Simulation summary

Calculations on Hf2ZrN2 (R-3m) (+2.4% biaxial strain in the (10-10) plane) with PET-OMAD-S (machine-learned potential) yield an energy relative to the unstrained cell of 17.95 meV/atom and a mean in-plane stress, positive in tension of 8.354 GPa.

Calculations on SnSiO4 (P2) (-2% biaxial strain in the (001) plane) with PBEsol yield an energy relative to the unstrained cell of 2.295 meV/atom and a mean in-plane stress, positive in tension of -0.953 GPa.

With EAM (force field), we obtain for FeNi3 (C2/m, No. 12) (biaxial ε_∥ = -0.5%, (001) plane) an energy relative to the unstrained cell of 0.369 meV/atom and a mean in-plane stress, positive in tension of -1.122 GPa.

With PET-OMAD-S (machine-learned potential), we obtain for CsSnBrI2 perovskite (P4/mmm) (-1.5% biaxial strain in the (001) plane) an energy relative to the unstrained cell of 2.978 meV/atom and a mean in-plane stress, positive in tension of -0.769 GPa.

With PET-OMAD-S (machine-learned potential), we obtain for zirconium disulphide (Pca21, No. 29) (under uniaxial strain of -0.75% in the [100] direction) an energy relative to the unstrained cell of 0.469 meV/atom and a uniaxial stress, positive in tension of -1.017 GPa.

Calculations on a nanosheet of BiSbTe3 (under an in-plane biaxial strain of +0.5%) with PET-MAD-S 1.6 (machine-learned potential) yield an energy relative to the unstrained cell of 0.282 meV/atom and a mean in-plane stress, positive in tension of 0.276 N/m.

Calculations on 3R-MoSSe (R3m, No. 160) (biaxial ε_∥ = -2%, (0001) plane) with MACE-MPA-0+D3(BJ) (machine-learned potential) yield an energy relative to the unstrained cell of 14.15 meV/atom and a mean in-plane stress, positive in tension of -6.267 GPa.

With LDA, we obtain for GaB2N2As (Cm, No. 8) (biaxial ε_∥ = +1.2%, (001) plane) an energy relative to the unstrained cell of 3.325 meV/atom and a mean in-plane stress, positive in tension of 4.627 GPa.

With LDA, we obtain for MgLi6Cl8 (Fm-3m, No. 225) (biaxial ε_∥ = -2.25%, (110) plane) an energy relative to the unstrained cell of 4.905 meV/atom and a mean in-plane stress, positive in tension of -1.878 GPa.

With MACE-MPA-0 (machine-learned potential), we obtain for ordered InGa0.5Al0.5O3 (P-6m2, No. 187) (under biaxial strain of +1% in the (0001) plane, other dimensions fixed) an energy relative to the unstrained cell of 2.758 meV/atom and a mean in-plane stress, positive in tension of 3.717 GPa.

With PBE, we obtain for SnSi2Ge3 (I-4m2, No. 119) (biaxial ε_∥ = +3%, (001) plane) (remark: doubtful) an energy relative to the unstrained cell of 14.59 meV/atom.

With PBEsol, we obtain for PbGe5 (P21, No. 4) (biaxial ε_∥ = -2%, (001) plane) (remark: doubtful) an energy relative to the unstrained cell of 6.867 meV/atom.

With Stillinger-Weber (force field), we obtain for ordered Cd0.8Hg0.2Se0.4Te0.6 (Imm2, No. 44) (under biaxial strain of +1% in the (100) plane, other dimensions fixed) an energy relative to the unstrained cell of 2.046 meV/atom and a mean in-plane stress, positive in tension of 1.042 GPa.

Calculations on palladium disulfide (Pbca, No. 61) (biaxial ε_∥ = -1.6%, (001) plane) with PBE+D3(BJ) yield an energy relative to the unstrained cell of 5.013 meV/atom and a mean in-plane stress, positive in tension of -2.777 GPa.

With PBE, we obtain for Ag2Li (P-62m, No. 189) (under uniaxial strain of -1.2% in the [1-100] direction) an energy relative to the unstrained cell of 0.592 meV/atom and a uniaxial stress, positive in tension of -0.755 GPa.

Calculations on WMo2Si6 (C222) (+3% biaxial strain in the (010) plane, other dimensions held) with r2SCAN yield an energy relative to the unstrained cell of 39.49 meV/atom and a mean in-plane stress, positive in tension of 14.90 GPa.

Calculations on In4O4SeS (P-6m2, No. 187) (biaxial ε_∥ = -0.5%, (0001) plane) with SevenNet-0 (machine-learned potential) yield an energy relative to the unstrained cell of 0.413 meV/atom and a mean in-plane stress, positive in tension of -0.838 GPa.

With PET-OMat-S (machine-learned potential), we obtain for AlMo4Mg (C2/m, No. 12) (biaxial ε_∥ = -2.4%, (001) plane) an energy relative to the unstrained cell of 12.56 meV/atom and a mean in-plane stress, positive in tension of -5.157 GPa.

With GFN1-xTB (tight binding), we obtain for AlGa5P4As2 (P3m1, No. 156) (under uniaxial strain of -1.6% in the [11-20] direction) an energy relative to the unstrained cell of 1.284 meV/atom and a uniaxial stress, positive in tension of -1.146 GPa.

Calculations on NbW2TiO8 (Pmmm, No. 47) (under uniaxial strain of +3% in the [010] direction) with MACE-MPA-0 (machine-learned potential) (remark: doubtful: it relaxed to a cell whose proportions differ from the given one's by over 8%) yield an energy relative to the unstrained cell of 8.524 meV/atom and a uniaxial stress, positive in tension of 7.718 GPa.

Calculations on TiSnS4 (I-4) (+1.5% uniaxial strain along [001]) with PET-OMAD-S (machine-learned potential) yield an energy relative to the unstrained cell of 0.268 meV/atom and a uniaxial stress, positive in tension of 0.218 GPa.

With PBEsol, we obtain for ordered In0.5Al0.5As0.5Sb0.5 (Pmm2, No. 25) (biaxial ε_∥ = +1.5%, (100) plane) an energy relative to the unstrained cell of 3.930 meV/atom and a mean in-plane stress, positive in tension of 1.501 GPa.

Calculations on Ga3AsSb2 (Imm2, No. 44) (uniaxially strained by +1% along [010], zero transverse strain) with PBE yield an energy relative to the unstrained cell of 0.813 meV/atom and a uniaxial stress, positive in tension of 0.951 GPa.

With PBEsol, we obtain for GaAlP2 (R3m) (-3.6% biaxial strain in the (0001) plane) an energy relative to the unstrained cell of 33.91 meV/atom and a mean in-plane stress, positive in tension of -7.690 GPa.